Calculated properties

YRu2P2 (I4/mmm), shear strain of +3.38% between the [100] and [001] directions by PBEsol+DMFT → theoretical band gap 0.00 eV
Sc6N3SO2 (C2/m) by r2SCAN → theoretical band gap 0.00 eV